Calculated properties

Within MACE-MPA-0 (machine-learned potential), cubic AlLaNbO$_{6}$Pb (No. 216) is found to have a polycrystalline longitudinal sound velocity of 5.989 km/s, a shear sound speed (polycrystalline) of 2.799 km/s and a θ$_{D}$^el of 404.9 K. cubic O$_{4}$SiTi (No. 216) was studied in MACE-MPA-0 (machine-learned potential), where its polycrystalline longitudinal sound velocity equals 8.711 km/s, its shear sound speed (polycrystalline) equals 3.795 km/s and its θ$_{D}$^el equals 463.5 K. Within PET-MAD-S 1.6 (machine-learned potential), fluorite-type LaH2 (Fm-3m) is found to have a polycrystalline longitudinal sound velocity of 4.372 km/s, a shear sound speed (polycrystalline) of 2.657 km/s and a θ$_{D}$^el of 352.6 K. Experiment gives it a Debye temperature of 243 K. C15 NaPt$_{2}$ (No. 227) (under 2.5 GPa) was studied in MACE-MPA-0 (machine-learned potential), where its polycrystalline longitudinal sound velocity equals 4.097 km/s, its shear sound speed (polycrystalline) equals 2.193 km/s and its θ$_{D}$^el equals 281.1 K. Within r2SCAN+D4, rock salt LaSb is found to have a polycrystalline longitudinal sound velocity of 4.038 km/s, a shear sound speed (polycrystalline) of 2.322 km/s and a θ$_{D}$^el of 234.8 K. Experiment gives it a Debye temperature of 211 K. Within MACE-MPA-0 (machine-learned potential), cubic AlCr$_{3}$N (No. 221) is found to have a polycrystalline longitudinal sound velocity of 7.337 km/s, a shear sound speed (polycrystalline) of 3.502 km/s and a θ$_{D}$^el of 523.0 K. Within CHGNet 0.3.0 (machine-learned potential), B2 HfRu (No. 221) is found to have a polycrystalline longitudinal sound velocity of 4.149 km/s, a shear sound speed (polycrystalline) of 1.222 km/s and a θ$_{D}$^el of 161.0 K. Within DFT (PBE), GaAlNAs (Pmm2) is found to have a polycrystalline longitudinal sound velocity of 5.964 km/s, a shear sound speed (polycrystalline) of 3.274 km/s and a θ$_{D}$^el of 426.4 K.